Calculated properties

crystal & space group & case & method & remark & result \\
\hline
orthorhombic calcium zirconium oxide & - & point defect Cd_Zr, 1-in-8 replacement & r²SCAN+D3(BJ) & - & net spin magnetic moment per cell 2 μ_B; largest atomic spin magnetic moment 0.260 μ_B \\
Mn1 O3 Zn2 & Cc, no. 9 & neutral point defect V_Mn, supercell of 36 atoms & PBEsol & doubtful: it relaxed to a cell whose proportions differ from the given one's by over 8% & net spin magnetic moment per cell 3.001 μ_B; largest atomic spin magnetic moment 3.857 μ_B \\
Cd1 Cu2 Ge1 S3 Te1 & Cm, no. 8 & point defect Mn_Cu, 1-in-8 replacement & r²SCAN & doubtful: the moment doesn't fit the electron count, so bands are partly filled on this k-mesh & net spin magnetic moment per cell 4.193 μ_B; largest atomic spin magnetic moment 4.180 μ_B \\
Ba1 O6 Os1 Te1 & P312, no. 149 & neutral point defect O_i, supercell of 27 atoms & PBEsol+SOC & doubtful: the moment doesn't fit the electron count, so bands are partly filled on this k-mesh & net spin magnetic moment per cell 1.724 μ_B; largest atomic spin magnetic moment 0.404 μ_B; largest magnitude of the atomic orbital moment μ_L 0.079 μ_B \\
Ge1 Mn3 Nb2 & R-3m, no. 166 & neutral point defect V_Mn, supercell of 24 atoms & HSE06 & doubtful & net spin magnetic moment per cell 31.61 μ_B \\
BaLaF5 & C2/c & K substituting for Ba, 1 in 6 & r²SCAN+D3(BJ) & - & net spin magnetic moment per cell 1 μ_B; largest atomic spin magnetic moment 0.063 μ_B \\
Hf2TiSiO8 & I-4m2 & Sc substituting for Ti, 1 in 4 & PBEsol & doubtful: the moment doesn't fit the electron count, so bands are partly filled on this k-mesh & net spin magnetic moment per cell 0.707 μ_B; largest atomic spin magnetic moment 0.035 μ_B \\
thortveitite (scandium disilicate) & - & point defect Li_Si, 1-in-6 replacement & r²SCAN & - & net spin magnetic moment per cell 3 μ_B; largest atomic spin magnetic moment 0.625 μ_B \\
iodine & C2, no. 5 & neutral point defect V_I (site 3 of 4), supercell of 24 atoms & LDA & doubtful: the moment doesn't fit the electron count, so bands are partly filled on this k-mesh & net spin magnetic moment per cell 0.853 μ_B; largest atomic spin magnetic moment 0.146 μ_B \\
barium indate & Pmm2, no. 25 & neutral point defect V_In (4-fold site), supercell of 36 atoms & r²SCAN+D4 & doubtful: the moment doesn't fit the electron count, so bands are partly filled on this k-mesh & net spin magnetic moment per cell 2.332 μ_B; largest atomic spin magnetic moment 0.712 μ_B \\
Mg1 N4 Ta2 & Cmcm, no. 63 & neutral point defect V_Ta, supercell of 42 atoms & r²SCAN & doubtful: the moment doesn't fit the electron count, so bands are partly filled on this k-mesh & net spin magnetic moment per cell 4.222 μ_B; largest atomic spin magnetic moment 1.291 μ_B \\
ilmenite-type zinc metastannate & R-3, no. 148 & point defect Co_Zn, 12.5% Co-doped & r²SCAN & - & net spin magnetic moment per cell 3 μ_B; largest atomic spin magnetic moment 2.633 μ_B \\
HP2-silicon disulfide & - & point defect Bi_Si (site 1 of 3), 1-in-12 replacement & PBEsol & doubtful & net spin magnetic moment per cell 0.333 μ_B; largest atomic spin magnetic moment 0.067 μ_B \\
barium nickelate & P6_3mc, no. 186 & point defect Re_Ni, 1-in-6 replacement & PBEsol+SOC & - & net spin magnetic moment per cell 2.994 μ_B; largest atomic spin magnetic moment 1.033 μ_B; largest magnitude of the atomic orbital moment μ_L 0.064 μ_B \\
Ca1 Cr2 O8 Sr1 & I-4m2, no. 119 & neutral point defect F_i, supercell of 36 atoms & r²SCAN & - & net spin magnetic moment per cell 1 μ_B; largest atomic spin magnetic moment 0.541 μ_B \\
InAl2As2Sb & P3m1 & Zn substituting for In (next to 1 As and 3 Sb), 1 in 8 & N12 & doubtful: the moment doesn't fit the electron count, so bands are partly filled on this k-mesh & net spin magnetic moment per cell 0.586 μ_B; largest atomic spin magnetic moment 0.036 μ_B \\
chalcopyrite CuBS2 & - & point defect Ti_Cu, 25% Ti-doped & PBEsol & doubtful: the moment doesn't fit the electron count, so bands are partly filled on this k-mesh & net spin magnetic moment per cell 2.629 μ_B; largest atomic spin magnetic moment 1.357 μ_B \\
wurtzite GaAs & P63mc & Sb substituting for Ga, 1 in 18 & r²SCAN+D3(BJ) & doubtful & net spin magnetic moment per cell 0.250 μ_B; largest atomic spin magnetic moment 0.028 μ_B \\
Ca1 Mg2 S3 & P-3m1, no. 164 & neutral point defect V_Ca, supercell of 24 atoms & TASK & doubtful: the moment doesn't fit the electron count, so bands are partly filled on this k-mesh & net spin magnetic moment per cell 1.822 μ_B; largest atomic spin magnetic moment 0.151 μ_B \\
Al1 O6 Sc2 V1 & R3, no. 146 & point defect Si_Al, 1-in-4 replacement & r²SCAN+rVV10 & - & net spin magnetic moment per cell 9 μ_B; largest atomic spin magnetic moment 1.752 μ_B \\
potassium fluoride & Pm-3m, no. 221 & point defect O_F, 1-in-16 replacement & PBEsol & - & net spin magnetic moment per cell 0.999 μ_B; largest atomic spin magnetic moment 0.710 μ_B \\
GaSH & P1 & P substituting for S (site 1 of 2), 1 in 8 & rVV10 & doubtful: the cell isn't fully relaxed & net spin magnetic moment per cell 0.889 μ_B; largest atomic spin magnetic moment 0.216 μ_B \\
β-cristobalite silicon dioxide & I-42d, no. 122 & point defect Cr_Si, 1-in-16 replacement & PBEsol & - & net spin magnetic moment per cell 2 μ_B; largest atomic spin magnetic moment 1.542 μ_B \\
gallium(II) sulfide & R-3m, no. 166 & point defect Cr_S, 25% Cr-doped & LDA & doubtful & net spin magnetic moment per cell 0.250 μ_B; largest atomic spin magnetic moment 0.245 μ_B \\
Ag2 Bi1 K4 Sb1 & Amm2, no. 38 & neutral point defect V_Bi, supercell of 32 atoms & r²SCAN+rVV10 & doubtful: the moment doesn't fit the electron count, so bands are partly filled on this k-mesh & net spin magnetic moment per cell 0.560 μ_B; largest atomic spin magnetic moment 0.020 μ_B \\
H3 O6 P2 Rb1 & P-1, no. 2 & point defect Si_P (site 2 of 2), 1-in-4 replacement & PBEsol & - & net spin magnetic moment per cell 1 μ_B; largest atomic spin magnetic moment 0.103 μ_B \\
Mn1 Rh2 S4 & I4_1/amd, no. 141 & point defect Al_Rh, 1-in-8 replacement & r²SCAN & - & net spin magnetic moment per cell 0.000 μ_B; largest atomic spin magnetic moment 4.199 μ_B \\
Tl2PdBr4 & P4/mmm & neutral Tl-on-Pd antisite, 28-atom cell & r²SCAN & - & net spin magnetic moment per cell 1 μ_B; largest atomic spin magnetic moment 0.209 μ_B \\
Ba2RuInO6 & Fm-3m & Cd substituting for In, 1 in 4 & LDA & not the ground state & net spin magnetic moment per cell 11 μ_B; largest atomic spin magnetic moment 1.783 μ_B \\
CrPtPd6 & P4/mmm & Ga substituting for Pt, 1 in 4 & rev-vdW-DF2 & doubtful & net spin magnetic moment per cell 9.754 μ_B \\
MgMnSe2O8 & I-4m2 & neutral Mg-on-Se antisite (site 2 of 2), 36-atom cell & PBEsol & - & net spin magnetic moment per cell 11 μ_B \\
Mo1 S4 Te4 W3 & - & point defect I_S (site 2 of 2) in a sheet, 1-in-12 replacement & BEEF-vdW & doubtful & net spin magnetic moment per cell 0.492 μ_B; largest atomic spin magnetic moment 0.129 μ_B \\